Computed values

Ge2SiC (space group Pmm2), -1.5% biaxial strain in the (001) plane by DFT (PBEsol) (remark: doubtful: the k-mesh, or the interpolation on it, may be too coarse) => cell volume per atom 15.5 Å^3/atom
Sr2TlTaO6 (space group Fm-3m) by hybrid DFT (HSE06) => ΔHf -2.41 eV atom⁻¹
BNbO4 (space group F-43m) by DFT (PBEsol) (remark: without LO-TO splitting) => highest phonon wavenumber at q = 0 (without LO–TO splitting) 1120 cm^-1
ZrNb2C2 (space group Immm) by MACE-MPA-0 (machine-learned potential) => bulk elastic modulus 207 GPa
SrO2 (space group Immm) by hybrid DFT (HSE06) => volumetric mass density 4.349 g/cm3, ⟨dNN⟩ 1.832 angstrom, a-axis lattice constant 4.201 angstrom, lattice parameter b 4.444 angstrom, cell length c 4.893 angstrom, average nearest-neighbor distance at the 8-coordinate Sr site 2.564 angstrom; vs lab value: SrO2 (tetragonal, I4/mmm): density 4.78 g/cm³ (298 K)
La6Al3GaGe2 (space group C2) by DFT (PBEsol) => ΔHf -0.59 eV atom⁻¹
Nb3Au2 (space group I4/mmm) by hybrid DFT (HSE06) => computed band gap Eg 0.00 eV
Hf2NiAu (space group P4mm) by DFT (r2SCAN) => volumetric mass density 14.44 g/cm3, ⟨dNN⟩ 2.751 angstrom, a-axis lattice constant 3.340 angstrom, cell length c 6.315 angstrom, average nearest-neighbor distance at the 14-coordinate Hf site 3.070 angstrom
TiIrZnAl (space group F-43m) by DFT (PBEsol) => hole effective mass (harmonic mean over directions) 0.655 m₀, Hill shear modulus 49.54 GPa, modulus of elasticity (Hill average) 136.4 GPa, c11 198.3 GPa, c12 177.0 GPa
Cu2GeSSe2 (space group Imm2) by DFT (PBEsol) (remark: without LO-TO splitting) => highest phonon wavenumber at q = 0 (without LO–TO splitting) 295 cm^-1
In6WO12 (space group R-3), -1.5% biaxial strain in the (0001) plane by B3LYP => computed band gap Eg 4.12 eV
Li3TaSe2Te2 (space group Cmm2), +1.5% uniaxial strain along [010], other dimensions held by hybrid DFT (HSE06) => computed smallest valence-to-conduction band gap at the same k-point 3.124 eV
SrCaNCl (space group R3m) by DFT (PBEsol) => mean clamped-ion dielectric constant 4.815, n_avg (long-wavelength limit, mean over directions) 2.194
PtAuGa (space group P63/mmc) by hybrid DFT (HSE06) (remark: doubtful: it includes the strain energy of another functional's geometry) => ΔHf -0.33 eV atom⁻¹
SrRhGa (space group P4/nmm) by AM05 => cell volume per atom 23.5 Å^3/atom
GaAlPAs (space group R3m), -3% uniaxial strain along [0001] by DFT (PBEsol) => lowest Γ-point phonon frequency excluding acoustic modes (imaginary reported as negative) 67.22 cm^-1